With PBEsol, we obtain for SrTaSbO6 in P312 a m_e* of 0.55 m_e.